the reaction NH3* + O* → NH2* + OH* on Ru(0001) precovered with 7.9 O per nm² (1.02 nm² cell) was studied in harmonic transition-state theory on r2SCAN+rVV10//rev-vdW-DF2 (remark: the same calculation in rev-vdW-DF2 missed its lab check on clean surfaces' barriers; a lower minimum lies just before the saddle; no saddle was found on the path), where its common logarithm of the rate constant of the forward reaction in s⁻¹ per site, at 200 °C and unit coverages equals 2.4, its common logarithm of the rate constant of the forward reaction in s⁻¹ per site, at 300 °C and unit coverages equals 4.6 and its common logarithm of the rate constant of the forward reaction in s⁻¹ per site, at 400 °C and unit coverages equals 6.2. Tricarbonyl(trimethylenemethane)ruthenium adsorbed on a full inhibitor layer of ethanol (bound by EtOH + OH* → C2H5O* + H2O; 5.6 per nm²), less one molecule per cell, on OH-covered Cu2O(100) (5.6 bridging OH per nm²), a model for native Cu oxide (A = 1.43 nm², P = 10 Pa) was studied in transition-state theory on HSE06-D3(BJ)//r2SCAN+rVV10 (remark: not checked against measurements; with estimated vibrations), where its log10 of the equilibrium fractional coverage by the intact molecule at 250 °C, ignoring reactions equals -7.9. the gas-phase dissociation SiMe2 → SiMe + CH3 was studied in B2GP-PLYP-D3(BJ)//ωB97X-D3(BJ) (remark: not checked against measurements), where its ΔE_diss(0 K) equals 3.06 eV. Within PBE0-D3(BJ), gaseous Nb(NtBu)(OMe)3 is found to have a dipole moment of 1.77 D, an ε_HOMO of -7.12 eV, a computed HOMO-LUMO separation of 6.79 eV, a zero-point vibrational correction of 660.9 kJ/mol, a S° at T = 298 K of 568 J/(mol K) and a harmonic IR peak position of the most intense band of 1161 cm^-1. a single Cu adatom on α-cristobalite SiO2(101) with 4.9 single silanols per nm² (unreacted with the surface) was studied in HSE06+D3(BJ)//r2SCAN+rVV10 (remark: the same calculation in r2SCAN+rVV10 missed its lab check), where its binding energy relative to the free atom (positive = bound) equals 0.42 eV. The band of the skeletal bend at CH bonded to two C (mixed with the skeletal bend at CH bonded to two C and Cu; skeletal bend at C bonded to two C and N; the 5th highest in wavenumber of 5 such; one mode per cell) at the reacting site after the step aniline → NHPh* + H* (aniline dissociates at a bond to H) on Cu(111) with no preadsorbed species (cell area 0.9 nm²) was studied in rev-vdW-DF2 (remark: such values missed their lab check in r2SCAN+rVV10; the product may have lower forms), where its harmonic frequency equals 394 cm^-1. A Zn atom (bonded to 4 O; 2.41 Å from the defect) at an O vacancy holding two H (charge +2; as one H on metal and a hydroxyl; the missing O was bonded to 2 In and 1 Ga; nearest metals Ga at 1.7 Å, In at 2.1 Å, Zn at 3.2 Å, In at 3.3 Å and Zn at 3.4 Å) in a-InGaZnO (In:Ga:Zn = 5:1:6) was studied in r²SCAN (remark: such values missed their lab check; a learned potential made the glass), where its ⁶⁷Zn quadrupole coupling C_Q (eQV_zz/h) equals 23.7 MHz and its asymmetry η_Q of the quadrupole coupling tensor equals 0.74. polar o-ZrO2 with 6.25% of the cations replaced by Sb and 1.56% of the O sites left vacant as compensation (unstressed, one Zr30Sb2O63 special quasi-random structure, single-domain, long axis labelled 1, positive 3 along the polarization relative to the fluorite parent phase) was studied in r2SCAN+rVV10 (remark: not checked against measurements), where its elastic constant C44 equals 83 GPa, its elastic constant C55 equals 83 GPa and its elastic constant C66 equals 112 GPa. Within scalar-relativistic r2SCAN, the V + Hf system (two neutral atoms in free space) (lowest-energy state found, separate α and β spatial orbitals) is found to have a number of excess majority-spin electrons at a distance of 1.3 Å of 1, a number of excess majority-spin electrons at a distance of 1.4 Å of 1, a number of excess majority-spin electrons at a distance of 1.6 Å of 3, a number of excess majority-spin electrons at a distance of 1.8 Å of 3 and a number of excess majority-spin electrons at a distance of 2 Å of 3. the gas-phase reaction Pt(CO)3(NH3) → Pt(CO)2(NH3) + CO was studied in ωB97M-V//PBE0-D3(BJ) (remark: not checked against measurements), where its bond dissociation enthalpy, ΔH_298 equals 56.3 kJ/mol, its reaction Gibbs energy, Δ_rG, at T = 298 K and p = 1 bar equals 10 kJ/mol, its reaction Gibbs energy, Δ_rG, at T = 500 K and p = 1 bar equals -23 kJ/mol and its reaction Gibbs energy, Δ_rG, at T = 700 K and p = 1 bar equals -55 kJ/mol. Ni/graphene (single adatom) (unreacted with the surface) was studied in rev-vdW-DF2 (remark: the same calculation in r2SCAN+rVV10 missed its lab check; the program warned about an electronic state), where its binding energy relative to the free atom (positive = bound) equals 1.55 eV. EtSH adsorbed on hydroxylated wurtzite ZnO(0001), with 5.6 bridging OH per nm² (coverage 0.92 × 10¹⁴ cm⁻², molecular state) was studied in r2SCAN+rVV10 (remark: the slab has an unscreened polarization field; at best metastable, as a reacted form is lower in r2SCAN+rVV10; a bond of the surface opens), where its deformation energy of the surface equals 0.64 eV, its E_def(adsorbate) equals 0.06 eV, its interaction energy of the deformed adsorbate and surface equals -1.40 eV and its nonlocal vdW term of the adsorption energy equals -0.33 eV. Within PBE0-D3(BJ)//ωB97X-D3(BJ), the gas-phase dissociative ionization e⁻ + SnH2(iPr) → SnH(iPr)⁺ + H + 2 e⁻ (remark: not checked against measurements) is found to have an E_th (thermochemical, 0 K) of 9.49 eV. Within r2SCAN ΔSCF on r2SCAN+rVV10 geometries, a C atom (bonded to 3 H and Si; one of 3 alike) of intact adsorbed SiMe3(OMe) on bare (110)-oriented tungsten surface (adsorbed at an areal density of 0.88/nm²) (remark: not checked against measurements) is found to have an initial-state part of the C 1s shift (relative to C bonded to 3 H and Si in gaseous SiMe3(OMe), after adding the adsorbate-free surface's work function) of 1.63 eV. an unsupported 8-cation-layer (101) slab cleaved from ferroelectric o-HfO2 (Pca21) (polar along c, each face carrying 4 H2O per 36 Å² surface cell) was studied in r2SCAN+rVV10 (remark: not checked against measurements; it may have no barrier to the lower form; only metastable), where its vertical distance from cation layer 7 to cation layer 8, counted from the surface with positive bound charge equals 1.855 Å. Within rev-vdW-DF2, the reaction Pt(MeCp)(CH2)(CH3)2* → Pt(MeCp)(CH3)2* + CH2* on Pt(111) (remark: this method puts whole depositions too far uphill) is found to have a reaction energy with each species adsorbed separately of -0.48 eV. An isolated 3.04 nm thick (110) slab of nickel monoaluminide (NiAl) [Pm-3m] (slab of 15 atomic layers, ordered N adlayer (8.6 atoms/nm²) on the top surface) was studied in r²SCAN (remark: the adsorbed layer is unstable against desorbing as molecules), where its electronic density of states D(E_F) per atom of the conducting material equals 0.401 states/(eV atom). single Ta atom on freestanding pristine monolayer 1H-MoSe2 was studied in HSE06+rVV10 on r2SCAN+rVV10 geometries (remark: the same calculation in r2SCAN+rVV10 missed its lab check; a lower state that displaces an atom of the sheet isn't counted), where its binding energy at the most stable site, relative to the free atom (positive = bound) equals 4.95 eV. N_i in β-silicon nitride (global-minimum configuration found for each charge state) was studied in HSE (remark: not checked against measurements), where its E(0/+) - E_VBM equals 1.18 eV, its pressure coefficient of ε(+1/0) − E_V equals -2 meV/GPa and its pressure coefficient of the energy separation from the (+1/0) level up to the CBM equals 16 meV/GPa. Within r2SCAN+rVV10, polar o-Hf0.5Zr0.5O2 with 6.25% of the cations replaced by Er and 1.56% of the O sites left vacant as compensation (fully relaxed, single Hf15Zr15Er2O63 SQS) (remark: not checked against measurements) is found to have a Hill average of the bulk modulus, K_H of 215 GPa and an arithmetic mean of the Voigt and Reuss shear moduli of 106 GPa. Within r2SCAN+rVV10, the reaction O-H* + BuCHCH2 → O-(BuCHCH2·H)* (BuCHCH2 = 1-hexene) on non-crystalline Al2O3 with 7.2 surface OH groups per square nanometer (1.11 nm² supercell) (remark: this method missed its lab check on barriers; one patch of a glass that a learned potential made; the slab has a lower form) is found to have an activation energy E_a referenced to the adsorbed state of 1.48 eV and a saddle-point energy relative to the isolated reactants of 0.74 eV. The reaction MoO2Cl2 → MoO2Cl* + Cl* at a full inhibitor layer of pivalic acid (bound by tBuCOOH → C5H9O2* + ½ H2; 3.9 per nm²) on pristine TiN(100) (1.78 nm² supercell) was studied in optB88-vdW//r2SCAN+rVV10 (remark: not checked against measurements; its electronic state is in doubt; the reference layer relaxed to a lower form), where its saddle-point energy relative to the isolated reactants equals 1.32 eV and its ΔE_TS, inhibited minus uninhibited surface, each at its best site equals 4.80 eV. Within transition-state theory on rev-vdW-DF2//r2SCAN+rVV10, the reaction GeH2(g) + Cl* → GeH2Cl* (insertion in a surface bond) at a surface Si atom on chlorine-passivated silicon (001) surface with 2×1 periodicity (2.36 nm² surface cell) (remark: not checked against measurements) is found to have a common logarithm of the rate constant in s⁻¹ for the adsorbed reactant to cross the barrier at 800 °C of 12.0. Within PBEsol ΔSCF on r2SCAN+rVV10 geometries, a surface Ti atom (bonded to 6 O; 2.3 Å below the surface's top heavy atom) of chlorinated rutile TiO2(110), with 2.6 terminal Cl and 2.6 bridging Cl per nm² (remark: its lab check passed, but had no case like this; its calibration, in a metal, may not carry over; less sure for a transition metal in a compound) is found to have a Ti 2p3/2 core ionization energy (vacuum-level reference, calibrated using one measured peak) of 463.40 eV. SiF2I* dissociation to SiF2* + I* on Si-terminated RhSi(011), a MnP-type structure indexed with b < a < c was studied in RPBE//rev-vdW-DF2 (remark: the saddle has no imaginary mode on a rigid slab), where its energy barrier for the surface reaction from the adsorbed initial state equals 0.01 eV. Within r²SCAN, F-doped amorphous Ga-Zn-O (one F_O, Ga:Zn = 1:1) (charge +1, as a fluoride ion, with F bonded to Ga at 1.91 Å, Zn at 2.00 Å, Ga at 2.34 Å) (remark: a learned potential made the glass) is found to have a maximum harmonic wavenumber ν̃_max of the defect atoms, host held fixed of 476 cm^-1 and an AIM charge q(F) of that atom of -0.80 e. An O atom (bonded to 2 In and 1 Ga at 1.82 to 2.15 Å) in amorphous In-Ga-Zn oxide (In:Ga:Zn = 1:3:2) (defect-free, quenched sample 7) was studied in LAK on r2SCAN geometries (remark: such values missed their lab check; a learned potential made the glass), where its electric quadrupole coupling constant C_Q of the O-17 nucleus equals 4.30 MHz. Within GGA-PBEsol, anatase TiO2:Al (2 Al replacing Ti, 1 O vacancy, 8-formula-unit cell) (lowest arrangement found, (101) film at -2% biaxial strain, space group P-1, the ideal anatase cell's axes) (remark: not checked against measurements; the anatase cell is partly reconstructed; functionals give different space groups; for one orientation of the dopants) is found to have a lattice parameter a of 3.431 Å, a unit-cell edge length b of 3.573 Å, a c of 10.399 Å, a formula-unit volume of 31.09 Å^3 and a maximum deviation of the cell angles from 90° of 12.4 degrees. Within r2SCAN+rVV10, wurtzite GaN alloyed with Mg and Mo at 12.5% and 4.17% of the cation sites, respectively (fully relaxed, single Ga40Mg6Mo2N48 SQS) is found to have a N effective coordination number of 3.9 and a mean N bond length of 1.951 Å. Within r²SCAN, a Ga atom (bonded to 4 O and 1 H; to 4 O without the defect; 2.15 Å from the defect) at interstitial H (charge -1; as H on metal; nearest metals In at 1.8 Å, In at 2.0 Å, Ga at 2.1 Å, In at 2.6 Å and In at 3.5 Å) in a-InGaZnO (In:Ga:Zn = 4:2:3) (remark: such values missed their lab check; a learned potential made the glass; usually not the lowest form at this charge) is found to have a nuclear quadrupole coupling constant C_Q of ⁷¹Ga of -7.0 MHz and an asymmetry η_Q of the quadrupole coupling tensor of 0.68. P-doped Si3Ge (P-4m2, 2.08% of Si sites substituted, 7.5×10²⁰ cm⁻³) (ordered alloy, periodic array of neutral dopants, site beside 4 Si, at the undoped r2SCAN lattice, site symmetry -42m, no spin-orbit coupling) was studied in HSE06 on r2SCAN geometries (remark: not checked against measurements; another form is close in energy, and other methods may prefer it; the sampled k-points may miss some valleys), where its Fermi level relative to the conduction band minimum of the undoped host at the same electron concentration with a jellium background equals 0.409 eV. regular Al–O bond near the interface between amorphous InGaZnO4 and amorphous Al2O3 on top of it (0.3 Å into the amorphous InGaZnO4 from interface 1, total charge 0, reaction: among the atoms of Al-O + H2, a step that breaks In-O, Zn-O, Zn-O and H-H and forms Zn-O, Zn-H, Zn-O and O-H) was studied in r²SCAN (remark: one path at one site in one model; a more direct path may be much lower; not checked against measurements), where its forward activation energy equals 1.80 eV and its reverse activation energy equals 0.92 eV.